Simulation summary

| Crystal | Case | Functional | Theoretical largest energy gap near the Fermi level [eV] | Theoretical energy separation between the highest filled and lowest empty states [eV] |
|---|---|---|---|---|
| Pt2SSe3 | neutral S_Se defect (site 6 of 6) in a sheet, 36-atom cell | HSE | 2.084 | 2.084 |